Task: estimate the r2SCAN meta-GGA result for VWPt2 [Cmmm, #65].
Answer: mean Bader basin volume (V) 9.8 Å³, mean Bader basin volume (W) 14.0 Å³ and mean Bader basin volume (Pt) 17.7 Å³

Q: What does r2SCAN meta-GGA give for Hf6ON [P-31c, #163]?
A: The mean Bader basin volume (Hf) is 19.4 Å³, the mean Bader basin volume (O) is 10.1 Å³ and the mean Bader basin volume (N) is 11.2 Å³.

Q: What does r2SCAN meta-GGA give for Ho2CoIn8 [P4/mmm, #123]?
A: The mean Bader basin volume (Ho) is 17.8 Å³, the mean Bader basin volume (Co) is 15.7 Å³ and the mean Bader basin volume (In) is 24.7 Å³.

Task: estimate the r2SCAN meta-GGA result for SrMgPtAg [R3m, #160].
Answer: mean Bader basin volume (Sr) 20.7 Å³, mean Bader basin volume (Mg) 7.7 Å³, mean Bader basin volume (Pt) 37.7 Å³ and mean Bader basin volume (Ag) 30.4 Å³

Q: What does r2SCAN meta-GGA give for Sr3Zn4Sn4 [Immm, #71]?
A: The mean Bader basin volume (Sr) is 21.2 Å³, the mean Bader basin volume (Zn) is 23.0 Å³ and the mean Bader basin volume (Sn) is 34.2 Å³.

Task: estimate the r2SCAN meta-GGA result for CdO (cadmium(II) oxide) [P63/m, #176].
Answer: mean Bader basin volume (Cd) 20.0 Å³ and mean Bader basin volume (O) 16.6 Å³

Q: What does r2SCAN meta-GGA give for Yb3O4Br [Cmcm]?
A: The mean Bader basin volume (Yb) is 13.1 Å³, the mean Bader basin volume (O) is 14.7 Å³ and the mean Bader basin volume (Br) is 32.8 Å³.

Task: estimate the r2SCAN meta-GGA result for LaYAgIn [F-43m, #216].
Answer: mean Bader basin volume (La) 24.7 Å³, mean Bader basin volume (Y) 19.0 Å³, mean Bader basin volume (Ag) 30.4 Å³ and mean Bader basin volume (In) 36.8 Å³

Task: estimate the r2SCAN+rVV10 result for cinnabar-type mercuric selenide [P3221, #154].
Answer: mean Bader basin volume (Hg) 24.8 Å³ and mean Bader basin volume (Se) 27.4 Å³

Task: estimate the r2SCAN meta-GGA result for CuAgIn4 [I4/mcm, #140].
Answer: mean Bader basin volume (Cu) 15.4 Å³, mean Bader basin volume (Ag) 20.8 Å³ and mean Bader basin volume (In) 22.7 Å³

Q: What does r2SCAN meta-GGA give for BaIrIn4 [Pmma, #51]?
A: The mean Bader basin volume (Ba) is 28.0 Å³, the mean Bader basin volume (Ir) is 25.4 Å³ and the mean Bader basin volume (In) is 25.1 Å³.

Q: What does r2SCAN meta-GGA give for SrEuAg2S2F2 [P4mm]?
A: The mean Bader basin volume (Ag) is 18.2 Å³, the mean Bader basin volume (Sr) is 17.0 Å³, the mean Bader basin volume (Eu) is 18.3 Å³, the mean Bader basin volume (S) is 25.2 Å³ and the mean Bader basin volume (F) is 13.3 Å³.